Computed values

The (2 0 1) surface plane of monoclinic Sb$_2$Se$_3$ (C2/m, no. 12) (top layer Se, then Se and Sb, from the bulk band edges) was studied in r²SCAN+rVV10, where its electron affinity (EA) equals 4.66 eV. As measured, Sb2Se3 (Pnma) has an electron affinity of 4.15 eV.
The (11$\bar{2}$2) surface plane of paralstonite Ba$_{0.5}$Ca$_{0.5}$CO$_3$ (top layer O, then 2 O, O, O and CaC, from the bulk band edges) was studied in hybrid DFT (HSE06), where its electron affinity (EA) equals 0.80 eV.
The (1 0 0) surface plane of orthorhombic KNOF$_2$ (Pnma, no. 62) (top layer 2 F, then K, from the bulk band edges) was studied in hybrid DFT (HSE06), where its electron affinity (EA) equals 3.19 eV.
The (1 1 $\bar{1}$) surface plane of monoclinic ordered CuGaTe$_{0.5}$Se$_{1.5}$ (C2, no. 5) (top layer CuGaTeSe, then Cu, from the bulk band edges) was studied in hybrid DFT (HSE06), where its electron affinity (EA) equals 4.13 eV.
The (0 0 1) surface plane of příbramite (CuSbSe$_2$) (top layer CuSe, then Se, from the bulk band edges) was studied in r²SCAN+rVV10, where its electron affinity (EA) equals 4.77 eV. In experiments on CuSbSe2 (Pnma), the electron affinity is 3.84 eV (hydrazine solution-processed film, from valence band edge plus gap).
The (1 1 0) surface plane of monoclinic In$_2$Ti$_2$O$_7$ (C2/m, no. 12) (top layer O, then O and In, from the bulk band edges) was studied in hybrid DFT (HSE06), where its electron affinity (EA) equals 3.61 eV.
The (110) surface of ZnGaON (Pca21) (ending in ZnO over GaN, from the bulk band edges) was studied in hybrid DFT (HSE06), where its electron affinity (EA) equals 3.91 eV.
Within hybrid DFT (HSE06), the (0001) surface of BaZr(BO3)2 (R-3c) (ending in half a plane of Ba over BO3, from the bulk band edges) is found to have an electron affinity (EA) of -0.84 eV.
Within hybrid DFT (HSE06), the (0 1 0) surface plane of monoclinic NaUP$_3$O$_{11}$ (P2$_1$/c, no. 14) (top layer Na (out of NaO), then O (out of NaO), 2 O, O, O, P, PO, O, U, PO, 2 O, O, O, 2 O, PO, U, O, PO, P, O, O, 2 O, NaO, NaO and 2 O, from the bulk band edges) is found to have an electron affinity (EA) of 3.02 eV.
Within DFT (r2SCAN), the CsHSO₄(001) surface (P2₁/c) (terminated by H over O, from the bulk band edges) is found to have an electron affinity (EA) of 0.69 eV.
Within hybrid DFT (HSE06), the (001) surface of Cs2RbCo(CN)6 (P21/c) (ending in half a plane of Cs2N2 over C, from the bulk band edges) is found to have an electron affinity (EA) of 0.73 eV.
The (1 1 0) surface plane of cubic TiVF$_6$ (Fm$\bar{3}$m, no. 225) (top layer 2 F, then TiVF$_2$, from the bulk band edges) was studied in hybrid DFT (HSE06), where its electron affinity (EA) equals 4.54 eV.